formula, experiment, theory, calculated electronic band gap [eV]
fluorite titanium dioxide, TiO2 (phase not stated): band gap 3.0 eV (298 K), WC, 1.10